{"formula": "Y2MnAsO8", "sg": "I-4m2", "case": "(100) surface, 7.1 Å film", "xc": "HSE06", "calculated E_gap [eV]": 3.21}
{"formula": "tetragonal ZnAgHf", "sg": "P4/nmm", "xc": "PBEsol", "E_f [eV/atom]": -0.11}
{"formula": "monoclinic H2MnAsO5", "sg": "C2/c", "xc": "HSE06", "remark": "not the ground state", "calculated maximum gap around the Fermi energy [eV]": 3.223, "calculated highest occupied to lowest unoccupied eigenvalue gap [eV]": 3.223, "largest on-site spin moment [Bohr magnetons]": 3.476}
{"formula": "orthorhombic Cu5Ni", "sg": "Amm2", "case": "neutral V_Cu center (site 1 of 5), 36-site supercell", "xc": "HLE17", "DOS within ~0.4 eV of EF [states/eV per atom]": 0.373}